DFT results

formula; symmetry; case; theory; remark; result
ordered Sc0.75In0.25N; #65; -1.2% (001) biaxial strain; PBE; -; me* 0.30 mₑ
nickel zirconium oxide (Ni2ZrO4); #15; -; PBE+U; -; "a-axis length 10.61 Å; unit-cell parameter b 6.147 Å; c lattice constant 10.88 Å; interaxial angle β in the conventional cell 110.5 °"
Pb3GeSSe2Te; -; sheet; PBE+rVV10L; -; theoretical band gap 1.12 eV
ordered InP0.5As0.5; #115; -; PET-MAD-S 1.6+D3(BJ) (machine-learned potential); -; V/N 26.7 A^3/atom
K2Li2AsBr; #160; pressurized to 2 GPa; HSEsol; -; theoretical band gap 0.88 eV
scandium indium nitride (Sc5In2N7); #12; C2/m-type order, 38% pairs of dissimilar atoms; PET-OMat-S (machine-learned potential); without LO-TO splitting; highest optical phonon frequency at Γ 601 cm⁻¹
PtSSe; -; sheet; HSE06@PBE; -; theoretical smallest direct gap 2.323 eV
BaPb2As2O8; P1; -; PBE; -; me* 0.52 mₑ